Computed values

Crystal & Symmetry & Case & Functional & Remark & Result \\
\hline
polar orthorhombic (Pca21) Hf0.5Zr0.5O2 with Ba on 6.25% of the cation sites and compensating vacancies on 3.12% of the O sites & - & (111) film at -2% biaxial strain, one quasi-random Hf15Zr15Ba2O62 cell, single domain, axis 1 the long one and 3 along the polarization as counted from fluorite & r²SCAN+rVV10 & not checked against measurements & piezoelectric coefficient e33 -2.48 C/m²; piezoelectric coefficient e31 -1.49 C/m²; piezoelectric coefficient e32 -2.54 C/m²; piezoelectric coefficient e15 -0.33 C/m²; piezoelectric coefficient e24 0.52 C/m² \\
face-centered cubic Rh & - & - & rev-vdW-DF2 & - & top of the phonon spectrum, neglecting LO/TO splitting 242 1/cm; zero-point vibrational energy (ZPVE) 0.032 eV/atom; vibrational entropy S_vib(298 K), per mol f.u. 31.4 J/(mol K) \\
H2O_ads + O_ads → 2 OH_ads on the (0001) surface of cobalt & - & - & harmonic transition-state theory on r²SCAN+rVV10//rev-vdW-DF2 & the same calculation in rev-vdW-DF2 missed its lab check on barriers; a lower minimum lies just before the saddle & 200 °C forward rate constant per site at unit coverages, log10(k/s⁻¹) 11.8; 300 °C forward rate constant per site at unit coverages, log10(k/s⁻¹) 11.9; 400 °C forward rate constant per site at unit coverages, log10(k/s⁻¹) 11.9 \\
α-cristobalite SiO2(101) surface with 4.9 single silanol groups per nm² & - & Al atom (in CH5AlN; bonded to N and C, and to 2 O of the surface) of the adsorbed product of the step O-AlMe2* + NH3 → O-AlMe(NH2)* + CH4 (earlier: AlMe3 monomer binds at O-H and loses Me as CH4), 0.61 nm⁻² coverage & r²SCAN ΔSCF on r²SCAN+rVV10 geometries & not checked against measurements; the product may have lower forms & Al 2p3/2 XPS binding energy relative to that of Al with 3 C neighbours in trimethylaluminium vapour 0.15 eV; initial-state part of the Al 2p3/2 shift (relative to Al bonded to 3 C in gaseous AlMe3) 0.72 eV; final-state (screening) part of the Al 2p3/2 shift (relative to Al bonded to 3 C in gaseous AlMe3) -0.57 eV \\
CaAl4 & I4/mmm & calcium monovacancy (V(Ca)) & r²SCAN + defect scattering theory & not checked against measurements & isotropic average of the dilute-limit defect resistivity per at.% 5.69 μΩ cm per at.%; dilute-limit defect resistivity per at.% for current along a 3.12 μΩ cm per at.%; dilute-limit defect resistivity per at.% for current along c 10.8 μΩ cm per at.% \\
antipolar orthorhombic (Pbca) ZrO2 with Ge on 12.5% of the cation sites, with the dopants filling adjacent cation planes in turn, normal to the polar phase's a axis & - & stress-free, Zr28Ge4O64 cell & r²SCAN & not checked against measurements & energy above the polar orthorhombic phase (Pca2_1) 35.3 meV per formula unit \\
amorphous 1:4:1 indium-gallium-zinc oxide & - & O atom (bonded to 1 In, 1 Ga and 1 Zn; 3.44 Å from the defect) at an O vacancy holding one H (charge -1; as H on metal; the missing O was bonded to 1 In and 2 Ga; nearest metals Ga at 1.5 Å, In at 1.6 Å, Ga at 2.3 Å, Ga at 3.3 Å and Zn at 3.6 Å) & LAK on r²SCAN geometries & such values missed their lab check; a learned potential made the glass; metals trap two of the electrons, and in HSE06 such forms are almost never as stable as charge +1 & C_Q(¹⁷O) 3.78 MHz \\
amorphous 5:1:6 indium-gallium-zinc oxide & - & Zn atom (neighbours O at 1.97, 1.98 and 2.12 Å; H at 1.60 Å; nearest metal Zn at 2.59 Å; 1.6 Å from the defect) at interstitial H (charge -1; as H on metal; nearest metals Zn at 1.6 Å, Zn at 1.7 Å, In at 2.7 Å, In at 3.4 Å and Ga at 3.6 Å) & r²SCAN & such values missed their lab check; a learned potential made the glass; usually not the lowest form at this charge; includes a lasting rearrangement of the glass & ⁶⁷Zn quadrupolar coupling constant C_Q 29.4 MHz; EFG asymmetry parameter η 0.56 \\
Mo native oxide, modeled as a-MoO3 with 4.1 OH/nm² & - & reaction [C2H5O]* + MoCl5 → Cl* + [C2H5O]MoCl4 at a full inhibitor layer of ethanol (bound by EtOH + OH* → C2H5O* + H2O; 3.4 per nm²), simulation cell cross-section 1.46 nm² & HSE06-D3(BJ)//r²SCAN+rVV10 & not checked against measurements; in the adsorbed product the ligand only bridges to the surface; one patch of a glass that a learned potential made & reaction energy from the separated reactants to the adsorbed products -1.13 eV \\
H-terminated Si(100)-(2×1), one H per surface dimer atom & - & reaction Ru(dmbd)(CO)3 → Ru(dmbd)(CO)2* + CO (Ru(dmbd)(CO)3 = tricarbonyl(2,3-dimethylbutadiene)ruthenium), lateral cell area 1.18 nm², under 10 Pa of gas & transition-state theory on r²SCAN+rVV10 & this method missed its lab check on sticking probabilities; with estimated vibrations & Arrhenius Ea of the reaction from the adsorbed state at 250 °C 1.68 eV; log₁₀ of the Arrhenius prefactor for the surface reaction starting from the adsorbed state, in s⁻¹, at 250 °C 13.9; log10 of the rate constant from the adsorbed state in s⁻¹ at 250 °C -2.2; log10 of the reverse rate constant in s⁻¹ at 250 °C 4.4; base-10 logarithm of the reactive sticking coefficient, 250 °C -15.8 \\
O interstitial in amorphous In-Ga-Zn-O (In:Ga:Zn = 2:1:3) & - & at a site where it rests at charge 0 as a peroxide ion, with O bonded to Zn at 2.01 Å, Zn at 2.01 Å, Zn at 2.05 Å, and O bonded to Zn at 1.92 Å, In at 2.20 Å & r²SCAN & a learned potential made the glass; not checked against measurements, and a related check on crystals missed; a single hole may be bound too weakly; one site in one model & (0/-) thermodynamic transition level below the conduction band edge 0.57 eV; (-/2-) thermodynamic transition level below the conduction band edge 0.86 eV; (0/-) thermodynamic transition level above the valence band edge 0.56 eV; (-/2-) thermodynamic transition level above the valence band edge 0.27 eV \\
the aqueous cleavage of the Si-N bond of Si(NHSiH3)2(OH)-NHSiH3 (a cluster model of silicon nitride) by OH⁻ with N(CH3)4⁺ & - & 3 further explicit waters, etchant at 1 mol/L, its parts already together, associative path & PBE0-D3(BJ)/SMD//B3LYP-D4 & this method missed its lab check & complexation free energy at 25 °C (reactant complex minus separated reactants) -17.3 kJ mol⁻¹; Gibbs free energy of the first transition state (Si-O bond formation) relative to the separated reactants at 25 °C 45.9 kJ mol⁻¹; relative Gibbs energy of intermediate 1 (adduct, 25 °C, separated reactants = 0) 20.1 kJ mol⁻¹; Gibbs free energy change from the isolated reactants to the second transition state (hydrogen transfer) at 25 °C 45.3 kJ mol⁻¹; Gibbs free energy of the second intermediate (adduct) relative to the separated reactants at 25 °C 43.9 kJ mol⁻¹; ΔG(separated reactants → product complex) at 25 °C -38.9 kJ mol⁻¹ \\
orthorhombic (Pca2_1) Hf0.5Zr0.5O2(111) ferroelectric capacitor with Ru(0001) electrodes at zero bias & - & 6 cation planes thick, ordered alloy, hcp Ru strained to fit the film, abrupt single-domain model, polarization counted from cubic fluorite, with 1/2 O removed and 1/2 F added for each outermost cation at its top interface, at the bottom electrode & TASK on r²SCAN+rVV10 geometries & the same calculation in r2SCAN+rVV10 missed its lab check; includes any change in the interface's bonding & electron barrier change ΔΦn upon polarization switching (away from the electrode minus toward it) -0.28 eV \\
the reaction Hf(N(CH3)2)4* → Hf(N(CH3)2)3* + N(CH3)2* on Hf/N-terminated HfN(100) & - & - & rev-vdW-DF2 & the program warned about an electronic state & Hf-N bond length in the transition state (breaking bond) 3.54 Å; absolute value of the transition-state imaginary frequency, frozen slab 137 1/cm; q_Bader(ads) at the TS -0.86 e; E_ZPE(TS) − E_ZPE(IS) -0.06 eV \\
3C-SiC & - & silicon monovacancy (V(Si)), 3C polytype, charge -1, spin 3/2, about Td symmetry, nucleus: Si with 4 C at 1.89 Å, 3.46 Å from the atom with the most spin, mean of 12 alike & r²SCAN on HSE06 geometries & - & N↑ − N↓ in the atom's Voronoi cell -0.001 electrons \\
aqueous [SbOCl2(OH)3]²⁻ & - & octahedral, singlet & ωB97M-V/SMD//B3LYP-D4 with no outer waters & - & HOMO eigenvalue -9.490 eV; LUMO energy (may be a diffuse state) 0.042 eV; gas-to-solution transfer energy (continuum solvent model) -845.1 kJ mol⁻¹; dipole moment relative to the centre of mass 9.05 D \\